Calculated properties

trigonal CaSrNI in P-3m1 was studied in DFT (PBEsol), where its compression modulus equals 51 GPa.

Within r2SCAN meta-GGA, NaBaZnSb in F-43m (on the lattice of NaBaHgSb) is found to have a compression modulus of 23 GPa.

Within PET-MAD-S 1.6 (machine-learned potential), orthorhombic Cu4RbFr3 in Pmmm is found to have a compression modulus of 12 GPa.

Al2PAs in R-3m (on the lattice of Ga2PAs) was studied in r2SCAN meta-GGA, where its compression modulus equals 86 GPa.